formula & space group & functional & remark & distance of the Fermi level below the conduction band edge (E$_c$ − E$_F$) at room temperature [eV] \\
\hline
tetragonal Ba$_3$Lu$_2$O$_6$ (barium lutetium oxide) & I4/mmm & py-sc-fermi, on r²SCAN's energies with HSE06's band edges & or more & 0.71 \\